Simulation summary

Compound & Case & Theory & Final length of the N-Al bond formed in the reaction [Å] & Final length of the H-N bond formed in the reaction [Å] \\
\hline
clean AlN(11-20) & reaction N2H4(g) → N2H3* + H* (dissociative adsorption; N2H3 goes to the Al atom and H to the N atom) at two bonded surface atoms (bare Al and bare N), 1.07 nm² cell & r2SCAN+rVV10 & 1.88 & 1.02 \\